compound & case & method & remark & result \\
\hline
4H-silicon carbide & Si-site Nb, at the k site of Si, total magnetic moment 0 μ_B for q = +1 and 1 μ_B for q = 0 & HSE06 + one-dimensional multiphonon theory & from an extrapolated curve; other routes probably dominate; depends on where the coupling is taken; such values missed their lab check badly, and real capture can be far faster & direct multiphonon capture cross-section at 300 K (electron capture at charge +1) 1.5e-17 cm²; direct multiphonon capture cross-section at 150 K (electron capture at charge +1) 1.9e-17 cm²; direct multiphonon capture cross-section at 450 K (electron capture at charge +1) 1.9e-17 cm²; direct multiphonon capture coefficient at 300 K (electron capture at charge +1) 3e-10 cm³/s; activation energy of the capture cross-section near 300 K (electron capture at charge +1) 0.00 eV \\
amorphous InGaZnO4 & O atom (bonded to 2 Ga and 1 Zn; to 1 In, 2 Ga and 1 Zn without the defect; 3.22 Å from the defect) at interstitial H (charge +1; as a hydroxyl; nearest metals In at 2.6 Å, In at 2.7 Å, Ga at 3.0 Å, Ga at 3.0 Å and Zn at 3.4 Å) & LAK on r2SCAN geometries & such values missed their lab check; a learned potential made the glass & quadrupole coupling C_Q of ¹⁷O 3.51 MHz \\
the gas-phase dissociative ionization e⁻ + Ru(CO)2 → Ru(CO)⁺ + CO + 2 e⁻ & - & ωB97M-V//ωB97X-D3(BJ) & not checked against measurements; unsure, as CCSD(T) disagrees & thermochemical threshold energy at 0 K 8.92 eV \\
In at the (10-11)[1-210] symmetric tilt grain boundary in hcp Ru & one solute atom per 0.66 nm² & RPBE & only its sign in r2SCAN was checked against measurements & Rice-Wang change in the work of separation per solute atom (negative if embrittling) (solute at its most stable site on either fracture surface) -2.18 eV \\
gaseous Mo(CO)5(N2) & name: pentacarbonyl(dinitrogen)molybdenum & ωB97M-V//ωB97X-D3(BJ) & not checked against measurements & vertical electron affinity 0.22 eV; adiabatic electron affinity (the anion is in loosely held pieces) 1.05 eV; anion vertical detachment energy (the anion is in loosely held pieces) 2.07 eV \\
gaseous MoPhF4 & name: tetrafluoro(phenyl)molybdenum & ωB97M-V//ωB97X-D3(BJ) & not checked against measurements; a ground state's spin is unsure & adiabatic ionization energy (the cation is rearranged) 8.57 eV \\
*SiH3Cl → *SiH2Cl + *H on the Co/Si-terminated CoSi2(110) facet & - & optB88-vdW//rev-vdW-DF2 & not checked against measurements & reaction energy (each species adsorbed separately) -0.77 eV \\
amorphous oxide with a metal composition of In:Ga:Zn = 5:1:3 & Zn atom (bonded to 4 O; to 5 O without the defect; 2.54 Å from the defect) at an O vacancy holding one H (charge +1; as H on metal; the missing O was bonded to 2 In, 1 Ga and 1 Zn; nearest metals Ga at 2.0 Å, In at 2.3 Å, In at 2.5 Å, Zn at 2.5 Å and In at 3.4 Å) & LAK on r2SCAN geometries & such values missed their lab check; a learned potential made the glass & quadrupole coupling C_Q of ⁶⁷Zn 40.8 MHz \\